We ran TASK on S on Si's site near the interface of pseudomorphic Si0.75Ge0.25 on Si(001) (2.1-Å depth into Si0.75Ge0.25 relative to interface 1, bonded to 4 Si atoms) (remark: one site in one model; shallow levels aren't counted) and found that its stable charge with the Fermi level at the VBM of Si0.75Ge0.25 is 2 e and its stable charge with the Fermi level at the CBM of Si0.75Ge0.25 is 0.00 e.